Simulation summary

r²SCAN predicts that LiBa2ScO4 (P4/mmm) has an enthalpy of formation of -2.92 eV/atom.

GGA-PBEsol predicts that CdSb2O6 (P63/mcm) has an enthalpy of formation of -1.38 eV/atom.

r²SCAN gives VI2 (Fd-3m) a cell volume per atom of 33.4 Å³/atom.

r²SCAN+rVV10 predicts that Ag3RbS2 (C2/m) has a bulk modulus B_0 of 41 GPa.

r²SCAN gives Y2Mg3ZrSi4 (Amm2) a magnetic moment per atom of 0.00 μ_B/atom.

GGA-PBE gives TiCl3 (P63/m) a magnetic moment per atom of 0.00 μ_B/atom.

GGA-PBE predicts that PbGaIr2Li4 (I-42d) has a magnetic moment per atom of 0.00 μ_B/atom.

r²SCAN gives RbMnCl4 (R-3) a site magnetic moment (max.) of 3.62 μ_B, a magnetisation μ_0M of 0.28 T and a ferromagnetic stabilization energy relative to the lowest competing magnetic order of 59 meV per magnetic atom.

In the lab, WPbO4 (I41/a) shows a band gap of 3.9 eV (scheelite). r²SCANh gives stolzite (WPbO4) a calculated VBM–CBM gap of 4.39 eV.

r²SCAN+U predicts that PtCoK2F6 (P4/m) has a site magnetic moment (max.) of 2.59 μ_B and a magnetisation μ_0M of 0.00 T.

r²SCAN+U predicts that PdNiRb2F6 (P4/mmm) has a crystallographic density D_x of 5.07 g cm⁻³ and an energy relative to competing phases of 11 meV per atom.

GGA-PBE gives B2C3N2 (P-6) a crystallographic density D_x of 1.62 g cm⁻³ and a cohesive energy of the solid of 7.18 eV/atom.

r²SCAN+rVV10 predicts that TlAg3Cs2P2 (R3m) has an enthalpy of formation of -0.24 eV/atom.

r²SCAN+U predicts that Fe2OF4 (I-42m) has an enthalpy of formation of -2.30 eV/atom.

r²SCAN gives SrAlSbTe4 (P63mc) an enthalpy of formation of -0.74 eV/atom.

As measured, ReF4 (tetragonal) has a density of 7.49 g/cm³ (298 K). r²SCAN gives ReF4 (P-1) a crystallographic density D_x of 5.90 g cm⁻³ and a cohesive energy of the solid of 4.43 eV/atom.